Simulation summary

At the GGA-PBE level, Ga2AlPSb2 [P3m1] (in the Ga2AlAsSb2 lattice) shows a density of states N(E) averaged over approximately EF ± 0.2 eV of 0.055 states/eV per atom.